We ran r²SCAN on r²SCAN+rVV10 geometries on a surface Ti atom (bonded to 5 O, and to O of the adsorbate; 0.7 Å below the adsorbate-free surface's top heavy atom) beside intact adsorbed SiMe3(OMe) on clean anatase TiO$_2$(101) surface (0.86 nm⁻² coverage) and found that its Bader charge of Ti (ground state) is 2.31 e.